Calculated properties

When W on Si's site in 3C-SiC (F-43m) (3C polytype, charge +1, spin 1/2, about D2d symmetry, nucleus: W with 4 C at 1.99 Å, part of the defect and with the most spin) is calculated with DD-PBE0 on HSE06 geometries (remark: transition-metal guests' couplings missed their lab check; much of the isotropic part may be the PAW potential's error; the PAW potential made test molecules' isotropic parts too large; the orbital term is left out, and may be large; the isotropic part lacks core polarization), the isotropic ¹⁸³W hyperfine coupling a is -101 MHz.

We ran rev-vdW-DF2//r2SCAN+rVV10 on the etch step SOCl2(g) → 2 Cl (each on 1 In) + SO (on 1 In and 1 P) (SOCl2 breaking its S-Cl bond) on (110)-oriented InP with a clean surface (1.47 nm^2 surface supercell) (remark: not checked against measurements) and found that its adsorption energy before reaction (negative if bound) is -0.52 eV and its reaction energy (from the separated reactants to the product) is -2.14 eV.

When Cu replacing Al at the coincidence interface between RuAl(110) and Ti(0001) (solute at the most open Al position (substitutional), 1.26 nm² per solute, 10:18 matched surface cells, 5.3° in-plane twist, -2.2% and -4.2% strain on Ti) is calculated with r2SCAN meta-GGA (remark: not checked against measurements; an idealized interface, with no sites tried inside the Ti; a lower structure may exist; a lower, rearranged form isn't counted), the segregation energy from a substitutional site in bulk RuAl (negative if bound) is -0.50 eV.

We ran r2SCAN meta-GGA on the polar Pca2₁ phase of Hf₀.₇₅Zr₀.₂₅O₂ with 3.12 cat.% Ge (0 GPa, Hf₂₃Zr₈GeO₆₄ quasirandom supercell, single configuration, single domain, 1-axis on the long axis, 3-axis on the polarization vector as defined from cubic fluorite) (remark: not checked against measurements) and found that its elastic constant C44 is 90 GPa, its elastic constant C55 is 78 GPa and its elastic constant C66 is 121 GPa.

When the gas-phase abstraction SiH(N(CH3)2)3 + Cl → Si(N(CH3)2)3 + HCl is calculated with ωB97X-D3(BJ), the reaction entropy at 298 K and 1 bar is 42.0 J/(mol K) and the zero-point contribution to the reaction enthalpy is -7.6 kJ/mol.

We ran r2SCAN+rVV10 on wurtzite ZnS with Mg on 41.7% of the cation sites (stress-free, one quasi-random Zn28Mg20S48 cell) and found that its effective coordination number of Zn is 4.0, its mean bond length of Zn is 2.341 Å, its effective coordination number of Mg is 4.0, its mean bond length of Mg is 2.427 Å, its effective coordination number of S is 4.0 and its mean bond length of S is 2.373 Å.

When SiCl2I2 adsorbed on Co/Si-terminated CoSi2(110) is calculated with detailed balance with unit sticking on r2SCAN+rVV10//rev-vdW-DF2 (remark: the same calculation in rev-vdW-DF2 missed its lab check on binding energies), the log10 of the desorption rate constant in s⁻¹ (200 °C) is 6.6, the log10 of the desorption rate constant in s⁻¹ (300 °C) is 8.3 and the log10 of the desorption rate constant in s⁻¹ (400 °C) is 9.6.

When (111) cleavage through a layer of substitutional Zn on Ir sites in Ir (Fm3̄m, cubic) (Γ_Zn = 3.91 nm⁻² (1 per 4 primitive 2D cells), cell charge q = 0, cleaved between atomic planes spaced by 2.22 Å) is calculated with r2SCAN meta-GGA, the rigid separation energy (at a rigid opening of 0.25 Å) is 0.521 J/m², the rigid separation energy (at a rigid opening of 0.45 Å) is 1.288 J/m², the rigid separation energy (at a rigid opening of 0.65 Å) is 2.071 J/m², the rigid separation energy (at a rigid opening of 0.9 Å) is 2.910 J/m², the rigid separation energy (at a rigid opening of 1.4 Å) is 4.011 J/m² and the rigid separation energy (at a rigid opening of 2.2 Å) is 4.721 J/m².

When a Ca dopant on a Hf site next to a Si dopant on a Hf site in monoclinic HfO₂ (charge -1, spin 1/2, about C1 symmetry, nucleus: Hf with 7 O at 1.99 to 2.27 Å, 2.24 Å from the atom with the most spin) is calculated with r2SCAN on HSE06 geometries (remark: this charge is never the stable one), the net spin on the atom (in its Voronoi cell) is -0.013 electrons.

We ran r2SCAN on HSE06 geometries on a Ca dopant on an Al site next to a Cl dopant on an O site in α-Al₂O₃ (R3̄c, rhombohedral) (charge +1, spin 1/2, about C1 symmetry, nucleus: Al with 6 O at 1.78 to 2.22 Å, 2.22 Å from the atom with the most spin) and found that its quadrupole coupling eQVzz/h of ²⁷Al is -7.53 MHz and its net spin on the atom (in its Voronoi cell) is -0.005 electrons.

We ran optB88-vdW on rev-vdW-DF2 geometries on an ordered monolayer of the amine C10H6F17N (R-NH2 → RNH2*, R = 1H,1H,2H,2H-perfluorodecyl) on bare GaN(10-10) (2.43 molecules per nm², 2 per cell) (remark: not checked against measurements; protons moved, so the layer isn't quite the equation's product) and found that its reaction energy per molecule (from the uncoated surface and the gas, negative if favourable) is -3.33 eV.

We ran optB88-vdW//rev-vdW-DF2 on the reaction ZrCpCl3* + Al* → ZrCpCl2* + AlCl* on Al-terminated D023-ZrAl3(110) (remark: the same calculation in rev-vdW-DF2 missed its lab check) and found that its activation barrier from the separately adsorbed reactants is 0.58 eV.

We ran ωB97M-V/SMD//B3LYP-D4 on Si-N bond breaking by acid hydrolysis (H₃O⁺, aqueous) in the SiF₃-NHSi(CH₃)₃ cluster model of SiCN (3 added explicit waters, c(etchant) = 1 mol/L, along the associative path) (remark: this method missed its lab check; probably too high, as the hydronium must stay beside the bond) and found that its Gibbs energy of the product complex relative to the separated reactants (25 °C) is -39.3 kJ/mol.

When the second transition state in the aqueous cleavage of the Si-C bond of Si(OH)F2-CH3 (a cluster model of a low-k organosilicate) by NH2O⁻ (3 further explicit waters, etchant at 1 mol/L, associative path; at this point: Si-C breaks and H transfer) is calculated with ωB97M-V/SMD//B3LYP-D4, the Si-C Wiberg bond order (bond to the leaving group) is 0.35, the intrinsic atomic orbital charge on the central Si is 1.85 e and the intrinsic atomic orbital charge on the leaving C is -0.92 e.

When an In atom (bonded to 5 O; 3.55 Å from the defect) at interstitial H (charge -1; as H on metal; nearest metals In at 1.9 Å, In at 2.8 Å, In at 2.8 Å, In at 3.1 Å and In at 3.5 Å) in amorphous In2O3 is calculated with r2SCAN meta-GGA (remark: such values missed their lab check, which had only other elements; a learned potential made the glass; usually not the lowest form at this charge), the quadrupole coupling C_Q of ¹¹⁵In is 206 MHz and the field-gradient asymmetry η is 0.26.

When Mg migration by the vacancy mechanism in NbAl3 (I4/mmm) (on Al's site, paired with a vacancy of Al) is calculated with optB86b-vdW on r2SCAN geometries (remark: not checked against measurements; activation energies built on it missed their lab check), the migration barrier (within the (001) plane) is 0.93 eV, the upper bound on the migration barrier (in all three dimensions) is 1.32 eV and the top of the highest hop in which the guest moves (above the lowest guest-vacancy pair) is 0.76 eV.

When a surface Cu atom (bonded to 2 H and O, and to C of the adsorbate; 0.7 Å below the adsorbate-free surface's top heavy atom) beside reacted AlEt3 (split into C4H10Al (on Cu and O) and C2H5O (with O from the slab, with no bond to the surface)) on clean (111)-oriented Cu₂O surface (adsorbed at a surface density of 0.81 × 10¹⁴ per cm²) is calculated with r2SCAN on r2SCAN+rVV10 geometries (remark: another termination may be more stable; the surface is metastable, as it has a lower form; other products may be lower), the Bader charge of Cu (ground state) is 0.53 e and the Bader charge of Cu (with the core hole, counting its charge) is 1.07 e.

When gaseous Te(NH2)2 (name: diamidotellurium) is calculated with G0W0@ωB97X-D3(BJ)//ωB97X-D3(BJ) (remark: not checked against measurements), the binding energy of occupied level 8 (counted from the highest, with levels of like energy grouped) is 26.4 eV and the binding energy of occupied level 9 (counted from the highest, with levels of like energy grouped) is 27.0 eV.

When thermal ALD of CuAl2 on Al/Cu-terminated θ-CuAl2(101) from Cu(acac)2, then AlH(CH3)2 (doses: 10 Pa for 2 s then 100 Pa for 10 s, with 5 s purges, acac: acetylacetonate) is calculated with a mean-field microkinetic model on r2SCAN+rVV10//rev-vdW-DF2 (worse than guessing on published processes) (remark: this model missed its lab check; growth from the precursor alone may be false; the precursor already loosens a ligand as it lands; the model has no sink for the precursor's carbon, so any that stays limits growth; saturation is unsure, as dense layers rebuild the surface; no growth of CuAl2, with solid Al2O3 favoured; that may be false, as this functional puts deposition too far uphill; the co-reactant alone keeps depositing its own metal; a gap in growth may be false, as a full layer can jam in the model), the net Al growth per cycle (100 °C) is 0.26 atoms/nm² and the net Cu growth per cycle (100 °C) is 0.00 atoms/nm².

When the aqueous Sn(OH)₃-OSn(OH)₃ + HF₂⁻ reaction (Sn–O cleavage, SnO₂ cluster model) (6 additional explicit water molecules, 1 M etchant, pathway in which the metal first binds the incoming group) is calculated with ωB97M-V/SMD//B3LYP-D4 (remark: this method missed its lab check; includes the metal's uptake of water; the metal may hold too few waters; forms with a further bridge, which can be much lower, were left out), the electronic energy of the third intermediate relative to the separated reactants (with the bond whole and a new group other than water on the metal) is -192.7 kJ/mol and the electronic energy of the product complex relative to the separated reactants is -225.6 kJ/mol.

We ran r2SCAN meta-GGA on the recoil ejection of TiCl from the surface of pristine TiN(100) after an uptake of 1.4 Cl atoms nm⁻² (0.71 nm² cell, 0 K, initial velocity along the outward normal given to the whole TiCl unit, which is anchored by 5 Ti-N bonds and whose Ti sits 2.35 Å below the top atom) (remark: not checked against measurements) and found that its frozen-atom removal energy (to take neutral TiCl far away with every atom frozen) is 8.26 eV.

When a single adsorbed ruthenium atom on (111)-oriented platinum strained 1.5% in biaxial tension is calculated with transition-state theory on PBEsol (remark: not checked against measurements), the rate per path of hopping in the easiest direction (25 °C) is 1.9e+06 s⁻¹, the rate per path of hopping in the easiest direction (100 °C) is 3.6e+07 s⁻¹, the rate per path of hopping in the easiest direction (250 °C) is 1e+09 s⁻¹ and the rate per path of hopping in the easiest direction (400 °C) is 6.4e+09 s⁻¹.

We ran r2SCAN meta-GGA on a Ga atom (with a share of the trapped electrons; neighbours O at 1.85, 1.85 and 1.88 Å; nearest metal In at 2.64 Å; 2.77 Å from the defect) at interstitial H (charge -1; as a hydroxyl; nearest metals In at 2.5 Å, In at 2.7 Å, In at 2.7 Å, In at 2.7 Å and In at 2.8 Å) in non-crystalline In-Ga oxide of metal composition In:Ga = 2:1 (remark: a learned potential made the glass; metals trap two of the electrons, and in HSE06 such forms are almost never as stable as charge +1; includes a lasting rearrangement of the glass) and found that its gain of s electrons in the atom's sphere (relative to the same atom without the defect) is 0.07.

We ran r2SCAN+rVV10//rev-vdW-DF2 on the reaction NiCp(NO)* → Ni(cyclo[CCHCHCHCH])(NO)* + H* on Ni/Si-terminated NiSi(111) precovered with 2.6 Si per nm² (cell cross-section 1.16 nm^2) (remark: the same calculation in rev-vdW-DF2 missed its lab check on clean surfaces' barriers; an adsorbed state may be short-lived) and found that its activation barrier from the adsorbed reactant is 1.42 eV.